DFT results

| crystal | case | functional | remark | site energy relative to the O-site mean in charge state +1 [eV] |
|---|---|---|---|---|
| H interstitial in low-density amorphous InGaZnO₄ (4.75 g/cm³) | mean over O[3In+1Ga] environments | r2SCAN | a learned potential made the glass; not checked against measurements | 0.19 |